| compound | system | functional | remark | core-level C 1s binding-energy shift (relative to C bonded to 3 H and N in gaseous In(NMe2)3) [eV] |
|---|---|---|---|---|
| α-cristobalite SiO₂(101) surface with 4.9 single silanol groups per nm² | C atom (in C6H20InN3; bonded to 3 H and N; 1.2 Å above the adsorbate-free surface's top heavy atom) of reacted In(NMe2)3 (turned into C6H20InN3 (with H2 from the slab, on O)), surface concentration Γ = 0.61 nm⁻² | PBEsol ΔSCF on r²SCAN+rVV10 geometries | not checked against measurements; other products may be lower | 0.05 |